formula, symmetry, system, functional, remark, highest-frequency Γ mode without LO–TO splitting [cm⁻¹]
MgZnSi₂O₆, R3, -, rigid-ion Morse (force field), without LO-TO splitting, 920
Sc₃InN₄, Cmmm, -, DFT-LDA, without LO-TO splitting, 635
CdZnO₂, R3m, -, PET-OMat-S (machine-learned potential), without LO-TO splitting, 515
GeC, P6₃mc, in the unit cell of SiC, PET-OMAD-S (machine-learned potential), without LO-TO splitting, 903